First-principles data

formula & space group & method & result \\
\hline
C4H10CuN12 & P21/c & r2SCAN+rVV10 & E$_{VBM}$ − E$_{VBM}$(opposite spin) 0.32 eV; opposite-spin conduction band edge above the CBM 2.24 eV \\
Ti$_3$MoZn$_2$ & P4/mmm, tetragonal & r2SCAN & bare conduction-electron plasma energy E$_p$ 3.48 eV; smallest eigenvalue of the unscreened plasma frequency tensor 2.48 eV; lowest plasmon energy ħω_pl 15.24 eV; solar absorptance of an opaque sample 44 %; visible transmittance T$_{vis}$ at a film thickness of 10 nm 18 %; width of the hyperbolic frequency range 0.00 eV \\
AuIn$_2$Ga & R3m, rhombohedral & r2SCAN & average net Bader charge per Au atom -0.96 e; average net Bader charge per In atom 0.44 e; average net Bader charge per Ga atom 0.08 e \\
USr$_2$Tl$_3$Te$_6$ & No. 12 & r2SCAN+rVV10 shifted to the HSE06 gap & zero-frequency electronic refractive index 3.22; high-frequency dielectric constant ε$_∞$ 10.4; refractive index n (λ = 589 nm) 3.00; optical birefringence (λ → ∞) 0.225; birefringence at 589 nm 0.349; direct-transition absorption onset at α = 1 × 10⁴ cm⁻¹ 0.94 eV \\
Mg6RhAg5 & Immm & r2SCAN & bare conduction-electron plasma energy E$_p$ 6.46 eV; smallest eigenvalue of the unscreened plasma frequency tensor 5.85 eV; lowest plasmon energy ħω_pl 8.67 eV; quasi-static Q$_{LSPR}$ (−ε$_1$/ε$_2$) at 633 nm 1.1; solar absorptance of an opaque sample 21 %; visible transmittance T$_{vis}$ at a film thickness of 10 nm 30 % \\
Fe$_2$ZrI$_8$ & C2/m, monoclinic & r2SCAN+U+rVV10 & electron effective mass m* 19.00 m0 \\
C$_{26}$H$_{30}$Cu$_2$N$_4$O$_{10}$ & P$\bar{1}$, triclinic & r2SCAN+rVV10 & electric field gradient V$_{zz}$ at Cu -17.3 ×10²¹ V/m²; electric field gradient asymmetry η at the copper nucleus 0.04; unsigned quadrupole coupling constant (QCC) of Cu 92.1 MHz; highest ν$_{NQR}$(Cu) 46.0 MHz \\
RhHf$_3$S$_6$ & R$\bar{3}$, rhombohedral & r2SCAN & computed band gap 0.00 eV \\
Pd3Se2 & C2/c & r2SCAN & imaginary part of the dielectric constant due to interband transitions at 3 eV 9.6; imaginary part of the dielectric constant due to interband transitions at 5 eV 5.1 \\
Li$_3$SrVN$_3$ & R$\bar{3}$, rhombohedral & r2SCAN & V 3d PDOS per atom integrated over occupied states 3.4; VBM-referenced center of mass of the occupied V 3d partial DOS -2.01 eV; N 2p PDOS per atom integrated over occupied states 4.5; VBM-referenced center of mass of the occupied N 2p partial DOS -1.86 eV \\
LaUO2I2 & P4mm & r2SCAN+rVV10 & size of the spin moment per uranium atom with spin-orbit interaction included 2.22 Bohr magnetons \\
Mg$_3$Fe$_3$(PO$_4$)$_4$ & P1, triclinic & r2SCAN+U & formation enthalpy -2.54 eV atom⁻¹ \\